Computed values

Q: What does DFT-r2SCAN give for the Zn2GaO2N (110) surface in Cmc2_1, #36 (terminated by ZnO over ZnO, from the bulk band edges)?
A: The ionization potential is 5.98 eV.